Simulation summary

Crystal & Space group & Case & Method & Remark & Result \\
\hline
TaN (tantalum(III) nitride) & P-62m & - & GGA-PBEsol & doubtful & DOS near EF (about ±0.2 eV) 0.095 states/eV per atom \\
YCl (yttrium monochloride) & R-3m & sheet, 1 layer & rev-vdW-DF2 & - & DOS near EF (about ±0.2 eV) 1.644 states/eV per atom \\
tantalum niobium carbide Ta2Nb2C3 & R3m & (11-20) face, 4.7 Å film & GGA-PBEsol & - & DOS near EF (about ±0.2 eV) 0.618 states/eV per atom \\
BiAs (bismuth arsenide) & - & (100) film, about 11 Å thick, with P for the outermost As & GGA-PBEsol & - & DOS near EF (about ±0.2 eV) 0.182 states/eV per atom \\
Hf2S (dihafnium sulfide) & P63/mmc & - & GGA-PBEsol & - & DOS near EF (about ±0.2 eV) 0.416 states/eV per atom \\
tantalum niobium carbide Ta2NbC3 & P-3m1 & (10-10) face, 10.8 Å film & LDA & - & DOS near EF (about ±0.2 eV) 0.421 states/eV per atom \\
MnFe2Ni3 intermetallic & Pmmm & - & GGA-PBEsol & - & DOS near EF (about ±0.2 eV) 1.085 states/eV per atom; near-EF spin polarization 28.86 %; maximum site-projected spin moment 2.412 μ_B \\
tungsten molybdenum indium arsenide WMoIn2As2 & C2/m & (100) face, 14.0 Å film & GGA-PBE & - & DOS near EF (about ±0.2 eV) 0.645 states/eV per atom \\
B27 iron monoboride(001) & - & 8.0 Å film & GGA-PBE & - & DOS near EF (about ±0.2 eV) 0.639 states/eV per atom; near-EF spin polarization -33.24 %; maximum site-projected spin moment 1.963 μ_B \\
D022 TaPd3(100) & I4/mmm & 3.9 Å film & LDA & - & DOS near EF (about ±0.2 eV) 1.168 states/eV per atom \\
AuGa2 intermetallic & Fm-3m & (111) face, 14.1 Å film & PBEsol+D3 & - & DOS near EF (about ±0.2 eV) 0.379 states/eV per atom \\
Si2CGe & Pmn21 & (100) surface, 11.7 Å film & GGA-PBE & - & DOS near EF (about ±0.2 eV) 0.101 states/eV per atom \\
platinum nickel silicide PtNiSi2 & Pmc21 & (010) face, 17.3 Å film & GGA-PBEsol & - & DOS near EF (about ±0.2 eV) 0.429 states/eV per atom \\
body-centered tetragonal indium metal(001) & - & 15.7 Å film & WC & - & DOS near EF (about ±0.2 eV) 0.497 states/eV per atom \\
scandium niobium boride ScNbB2 & Pmn21 & (100) face, 4.7 Å film & r²SCAN & - & DOS near EF (about ±0.2 eV) 0.480 states/eV per atom \\
MnPtSb & F-43m & (110) surface, 8.8 Å film & GGA-PBE & - & DOS near EF (about ±0.2 eV) 0.382 states/eV per atom; near-EF spin polarization 42.01 %; maximum site-projected spin moment 3.969 μ_B \\